Calculated properties

Formula & Symmetry & Case & Functional & Surface energy γ [J/m²] \\
\hline
tetragonal scheelite BVO (0 0 1) surface & I4$_1$/a & 8.8 Å slab & PBE & 0.3 \\
Cu3Al & P21/m & (010) surface, 8.1 Å film & EAM (force field) & 1.5 \\